Calculated properties

Task: estimate the r²SCAN result for Ga on the W site (Ga(W)) in tungsten trioxide (P2_1/c, monoclinic) (remark: this charge state isn't settled).
Answer: Ga local moment for q = +2 (PAW sphere) 0.00 μB and Ga local moment for q = 0 (PAW sphere) -0.01 μB